First-principles data

* Cs2AmO2Cl4 (space group C2/m, no. 12): r2SCAN+rVV10 shifted to the HSE06 gap calculated onset above band gap 0.47 eV, onset of direct absorption at 10 per μm 4.01 eV, direct absorption at 589 nm 0.00 per μm, efficiency of an ideal solar cell 0.5 μm thick by direct absorption 7.6 %